DFT results

r²SCAN gives the Mössbauer hyperfine parameters of 121Sb in Zr6MoSb2 [P-62m, #189] a Sb Mössbauer isomer shift with respect to InSb of 2.12 mm/s, a quadrupole coupling eQV_zz at the Sb site of -0.39 mm/s, a V_zz at the Sb nucleus of 0.90 ×10²¹ V/m² and a η of the EFG at Sb of 0.00.

r²SCAN gives the Mössbauer hyperfine parameters of 121Sb in Zr5BSb3 [P63/mcm, #193] a Sb Mössbauer isomer shift with respect to InSb of 1.81 mm/s, a quadrupole coupling eQV_zz at the Sb site of 5.75 mm/s, a V_zz at the Sb nucleus of -13.1 ×10²¹ V/m² and a η of the EFG at Sb of 0.74.

r²SCAN predicts that the Mössbauer hyperfine parameters of 121Sb in Ga4Sb2O9 [Pbam, #55] has a Sb Mössbauer isomer shift with respect to InSb of -4.54 mm/s, a quadrupole coupling eQV_zz at the Sb site of 15.67 mm/s, a V_zz at the Sb nucleus of -35.7 ×10²¹ V/m² and a η of the EFG at Sb of 0.09.

r2SCAN+rVV10 gives the Mössbauer hyperfine parameters of 121Sb in Sr2Ca2Sb2O [I4/mmm, #139] a Sb Mössbauer isomer shift with respect to InSb of 1.79 mm/s, a quadrupole coupling eQV_zz at the Sb site of -0.15 mm/s, a V_zz at the Sb nucleus of 0.35 ×10²¹ V/m² and a η of the EFG at Sb of 0.00.

r²SCAN predicts that the Mössbauer hyperfine parameters of 121Sb in V2Co2GaSb [I-42d, #122] has a Sb Mössbauer isomer shift with respect to InSb of 3.02 mm/s, a quadrupole coupling eQV_zz at the Sb site of -1.22 mm/s, a V_zz at the Sb nucleus of 2.78 ×10²¹ V/m² and a η of the EFG at Sb of 0.00.

r²SCAN gives the 121Sb Mössbauer spectrum of Hf4BiSbAs2 [P-6m2] a Sb Mössbauer isomer shift with respect to InSb of 1.75 mm/s, a quadrupole coupling eQV_zz at the Sb site of 1.36 mm/s, a V_zz at the Sb nucleus of -3.11 ×10²¹ V/m² and a η of the EFG at Sb of 0.00.

r2SCAN+rVV10 gives the Mössbauer hyperfine parameters of 121Sb in La3SbAs [Pnma, #62] a Sb Mössbauer isomer shift with respect to InSb of 1.33 mm/s, a quadrupole coupling eQV_zz at the Sb site of -1.93 mm/s, a V_zz at the Sb nucleus of 4.40 ×10²¹ V/m² and a η of the EFG at Sb of 0.49.

r2SCAN+rVV10 gives the Mössbauer hyperfine parameters of 121Sb in Ca2SbSe [C2/m, #12] a Sb Mössbauer isomer shift with respect to InSb of -0.12 mm/s, a quadrupole coupling eQV_zz at the Sb site of 13.63 mm/s, a V_zz at the Sb nucleus of -31.1 ×10²¹ V/m² and a η of the EFG at Sb of 0.64.

r2SCAN+rVV10 gives the Mössbauer hyperfine parameters of 121Sb in Li2SbBr6 [Pnnm, #58] a Sb Mössbauer isomer shift with respect to InSb of -4.55 mm/s, a quadrupole coupling eQV_zz at the Sb site of 0.84 mm/s, a V_zz at the Sb nucleus of -1.91 ×10²¹ V/m² and a η of the EFG at Sb of 0.17.

r2SCAN+rVV10 predicts that the Mössbauer hyperfine parameters of 121Sb in CsSrSbCl6 [P312, #149] has a Sb Mössbauer isomer shift with respect to InSb of -10.83 mm/s, a quadrupole coupling eQV_zz at the Sb site of 0.07 mm/s, a V_zz at the Sb nucleus of -0.166 ×10²¹ V/m² and a η of the EFG at Sb of 0.00.

r2SCAN+rVV10 gives the Mössbauer hyperfine parameters of 121Sb in CaLa2Sb2 [P4/mbm, #127] a Sb Mössbauer isomer shift with respect to InSb of 1.33 mm/s, a quadrupole coupling eQV_zz at the Sb site of -0.69 mm/s, a V_zz at the Sb nucleus of 1.57 ×10²¹ V/m² and a η of the EFG at Sb of 0.48.

r2SCAN+rVV10 predicts that the Mössbauer hyperfine parameters of 121Sb in SbF3 [Imm2, #44] has a Sb Mössbauer isomer shift with respect to InSb of -6.29 mm/s, a quadrupole coupling eQV_zz at the Sb site of 15.71 mm/s, a V_zz at the Sb nucleus of -35.8 ×10²¹ V/m² and a η of the EFG at Sb of 0.38.